First-principles data

crystal; space group; theory; density of electronic states g(E) within roughly 0.4 eV on either side of the Fermi level [states/eV per atom]
Sc6S5; C2/m; DFT (PBEsol); 0.483